First-principles data

formula; space group; system; theory; remark; result
TiN; Fm-3m; indium diffusion by exchange with a vacancy, N-site species + V_N pair, chemical-potential range cut off by elemental precipitation or spontaneous vacancies, stability against other compounds not imposed; PBEsol on r²SCAN geometries; "the same calculation in r2SCAN missed its lab check; an upper bound; diffusion in real samples may be far faster"; "activation energy for diffusion including vacancy formation in the titanium-rich limit 3.01 eV; activation energy for diffusion including vacancy formation in the nitrogen-rich limit 5.55 eV"
gaseous Pd(CO)3; -; name: tricarbonylpalladium; G0W0@ωB97X-D3(BJ)//ωB97X-D3(BJ); not checked against measurements; electron binding energy of occupied level 7, numbered downward from the highest with degenerate levels taken together 35.4 eV
Ga7AlAs8; F-43m; barium dopant on a gallium site, ordered alloy, 24g, As×4 at 2.46 Å on average; r2SCAN meta-GGA; -; "dNN(Ba–As) at q = +1 2.90 Å; Ba dopant offset from the lattice site at q = +1 1.10 Å; dNN(Ba–As) at q = 0 2.93 Å; Ba dopant offset from the lattice site at q = 0 0.95 Å; dNN(Ba–As) at q = -1 2.97 Å; Ba dopant offset from the lattice site at q = -1 0.91 Å"
amorphous gallium zinc oxide with an atomic Ga:Zn ratio of 1:1; -; "Ga atom (bonded to 4 O; 3.03 Å from the defect) at interstitial H (charge -1; as a hydroxyl; nearest metals Zn at 2.2 Å, Ga at 2.5 Å, Zn at 2.5 Å, Zn at 2.7 Å and Ga at 3.0 Å)"; r2SCAN meta-GGA; "such values missed their lab check; a learned potential made the glass; metals trap two of the electrons; the sign means little, as η is near 1"; "⁷¹Ga quadrupolar coupling constant C_Q 14.5 MHz; electric field gradient asymmetry parameter 0.99"